Computed values

Task: estimate the harmonic transition-state theory on r²SCAN+rVV10//rev-vdW-DF2 result for the reaction CH3CH2CH2CH3* → CH3CH2CH2CH2* + H* on Ru(10-15) (remark: the same calculation in rev-vdW-DF2 missed its lab check on barriers).
Answer: log10 of the forward rate constant in s⁻¹ (200 °C) 8.6, log10 of the forward rate constant in s⁻¹ (300 °C) 9.2, log10 of the forward rate constant in s⁻¹ (400 °C) 9.7, log10 of the backward rate constant in s⁻¹ (300 °C, per site at unit coverages) 5.2 and log10 of the reaction probability per collision from the gas (300 °C) 0.0